Calculated properties

Na2LiGdI6 [C2] by r2SCAN+rVV10 -> energy of formation -1.49 eV/atom
CaScAl [P63/mmc] by r²SCAN -> energy of formation -0.20 eV/atom
YSc4Mg2 [Cmmm] by r²SCAN -> energy of formation 0.06 eV/atom
RhPt2Au [R-3m] by r²SCAN -> energy of formation 0.03 eV/atom
CaMnSi [P4/nmm] by r2SCAN+rVV10 -> energy of formation -0.53 eV/atom
Ca3Cu2V3O12 [Fddd] by r2SCAN+U -> energy of formation -2.53 eV/atom
Pd5InTe [P4/mmm] by r²SCAN -> energy of formation -0.44 eV/atom
Cu2MoBr6 [C2/m] by r2SCAN+U+rVV10 -> energy of formation -0.57 eV/atom
Fe6Ga5 [C2/m] by r²SCAN -> energy of formation -0.11 eV/atom
Mg4AgAl [I422] by r²SCAN -> energy of formation -0.07 eV/atom
EuSi6ON8 [Imm2] by r²SCAN -> energy of formation -1.50 eV/atom
K2UBr6 [P-31m] by r2SCAN+rVV10 -> energy of formation -1.77 eV/atom